Simulation summary

R-3m Sb(0001) on Fm-3m BaF2(111) / r2SCAN+rVV10 (remark: this method failed a lab check: work of separation) / work of interfacial separation 0.327 J/m²
Fm-3m AgBr(100) on Pm-3m BaZrO3(100) / r2SCAN+rVV10 / work of interfacial separation 0.912 J/m² / shortest nearest-neighbour distance across the interface 2.78 angstrom / potential step due to the interface dipole 1.70 eV
ZrO2-terminated barium zirconate (001) (cubic perovskite type)/platinum(111) interface / r2SCAN+rVV10 (remark: this method failed a lab check: a work of adhesion's change between two substrates) / work of separation (WoS) 1.43 J/m² / effective work of adhesion min(W_sep, 2γ_metal) 1.43 J/m² / contact angle 109 °
Cu3Au(100) [Pm-3m]/nickel monosilicide (001) [Pnma] / r2SCAN+rVV10 / work of interfacial separation 3.37 J/m² / shortest nearest-neighbour distance across the interface 2.25 angstrom / work function difference (film minus the substrate) -0.0821 eV
trinickel boride (011) [Pnma]/zirconia(100) [Pca21] / r2SCAN+rVV10 (remark: this method failed a lab check: work of separation) / work of interfacial separation 1.59 J/m²
calcium oxide (100) [Fm-3m]/barium oxide (100) [Fm-3m] / r2SCAN+rVV10 / work of interfacial separation 0.443 J/m² / shortest nearest-neighbour distance across the interface 2.47 angstrom / potential step due to the interface dipole 0.235 eV
bismuth selenide (0001) [R-3m]/zirconia(111) [Fm-3m] / r2SCAN+rVV10 / work of interfacial separation 0.291 J/m² / shortest nearest-neighbour distance across the interface 3.11 angstrom / potential step due to the interface dipole -0.0944 eV
Pnnm OsSb2(110) on P63/mmc MoSe2(0001), fit 2 / r2SCAN+rVV10 / work of interfacial separation 0.385 J/m² / shortest nearest-neighbour distance across the interface 3.32 angstrom / potential step due to the interface dipole -0.163 eV
Ru2Si(010) [Pnma]/indium arsenide (110) [F-43m] / r2SCAN+rVV10 (remark: this method failed a lab check: work of separation) / work of interfacial separation 2.19 J/m²
lanthanum rhodate (001) [Pnma]/silicon(100) [Fd-3m], fit 2 / r2SCAN+rVV10 / work of interfacial separation 2.91 J/m² / shortest nearest-neighbour distance across the interface 1.66 angstrom / potential step due to the interface dipole -0.686 eV
Ca2Pt3O8(0001) [R-3m]/molybdenum ditelluride (0001) [P63/mmc] / r2SCAN+rVV10 / work of interfacial separation 0.413 J/m² / shortest nearest-neighbour distance across the interface 3.36 angstrom / potential step due to the interface dipole -1.45 eV
copper(111) [Fm-3m]/nickel(111) [Fm-3m] / r2SCAN+rVV10 / work of interfacial separation 4.25 J/m² / shortest nearest-neighbour distance across the interface 2.49 angstrom / work function difference (film minus the substrate) 0.0822 eV
Hf5Te4(110) [I4/m]/dicalcium germanide (001) [Pnma] / r2SCAN+rVV10 (remark: this method failed a lab check: work of separation) / work of interfacial separation 0.965 J/m²
diniobium carbide (01−12) (anti-CdI2 type)/calcium(111) interface / r2SCAN+rVV10 / work of separation (WoS) 2.01 J/m² / effective work of adhesion min(W_sep, 2γ_metal) 1.12 J/m² / contact angle 0 ° / interfacial separation 2.12 angstrom
ScPd3(100) [Pm-3m]/TmNiSb(100) [F-43m] / r2SCAN+rVV10 (remark: this method failed a lab check: work of separation) / work of interfacial separation 2.90 J/m²
zirconium nitride (100) [Fm-3m]/hafnium silicate (110) [I41/amd] / r2SCAN+rVV10 (remark: this method failed a lab check: work of separation) / work of interfacial separation 1.12 J/m²
barium metasilicate (001) [P212121]/InGaO3(0001) [P63/mmc] / r2SCAN+rVV10 / work of interfacial separation 1.14 J/m² / shortest nearest-neighbour distance across the interface 1.90 angstrom / potential step due to the interface dipole -1.62 eV
BaPdS2(110) [Cmcm]/hafnium disulfide (0001) [P-3m1] / r2SCAN+rVV10 / work of interfacial separation 0.438 J/m² / shortest nearest-neighbour distance across the interface 3.32 angstrom / potential step due to the interface dipole -1.87 eV
sodium iodide (110) [Fm-3m]/potassium bismuth sulfide (10-14) [R-3m] / r2SCAN+rVV10 / work of interfacial separation 0.265 J/m² / shortest nearest-neighbour distance across the interface 2.94 angstrom / potential step due to the interface dipole 0.602 eV
Ti6O(10-10) [P-31c]/titanium disilicide (111) [Fddd] / r2SCAN+rVV10 / work of interfacial separation 4.12 J/m² / shortest nearest-neighbour distance across the interface 2.45 angstrom / work function difference (film minus the substrate) -1.34 eV
FeNi3(110) [Pm-3m]/magnesium oxide (100) [Fm-3m] / r2SCAN+rVV10 (remark: this method failed a lab check: work of separation) / work of interfacial separation 1.02 J/m²
tungsten trioxide (−101) (monoclinic tungsten trioxide type)/nickel(001) interface / r2SCAN+rVV10 (remark: this method failed a lab check: a work of adhesion's change between two substrates) / work of separation (WoS) 1.07 J/m² / effective work of adhesion min(W_sep, 2γ_metal) 1.07 J/m² / contact angle 129 °
lithium niobite (0001) [P63/mmc]/zinc oxide (11-20) [P63mc] / r2SCAN+rVV10 / work of interfacial separation 1.37 J/m² / shortest nearest-neighbour distance across the interface 1.84 angstrom / potential step due to the interface dipole -2.97 eV
Hf5Ge3(0001) [P63/mcm]/beryllium carbide (111) [Fm-3m] / r2SCAN+rVV10 (remark: this method failed a lab check: work of separation) / work of interfacial separation 1.86 J/m²